DFT results

Formula, Space group, System, Theory, Remark, Work function [eV], measured
B20 CoSi, P213, "(001) surface, 8.8 Å film", PBEsol, -, 4.59, CoSi (P213): work function = 4.87 eV (polycrystal)
TiRuGe(001), "P4/nmm, No. 129", 6.1 Å thick film, PBEsol, -, 3.78, -
delta′-NbN, P63/mmc, "(10-10) surface, 12.8 Å film", PBEsol, -, 3.66, NbN (phase not stated): work function = 3.92 eV
HfTaSi₂(11-20), "R-3m, No. 166", 5.5 Å thick film, PBEsol, -, 4.43, -
NbSSe, "R3m, No. 160", "ultrathin sheet, layer count 2", PBE+D3(BJ), doubtful, 5.87, -
Nb₂N₃(10-10), "P-3m1, No. 164", 10.4 Å thick film, PBEsol, -, 3.51, -
NbMo₂(100), "Fmmm, No. 69", 4.8 Å thick film, PBEsol, -, 3.98, -
TiAl2, -, "(001) film, about 12 Å thick, with Ge for the outermost Al", WC, -, 3.91, -